We ran DD-RSH-CAM on Re on Ga's site in luzonite Ga3AlAs4 [P-43m] (an ordered alloy) and found that its d_min(Re–As), q = -1 is 2.39 Å and its distance of the Re atom from the lattice site, charge -1 is 0.12 Å.
When rhenium on the aluminum site (Re_Al) in CuAu-ordered AlAs2Ga (an ordered alloy) is calculated with DFT-r2SCAN, the d_min(Re–As), q = -1 is 2.40 Å and the distance of the Re atom from the lattice site, charge -1 is 0.09 Å.